DFT results

With r²SCAN+rVV10, we obtain for Sn4MgGeO6 [Pmm2] (remark: doubtful: the cell and its end members may not have kept one structure) a ΔE_mix vs. Pmm2 MgSn5O6 and Pmm2 MgGe5O6 of 8.119 meV atom⁻¹.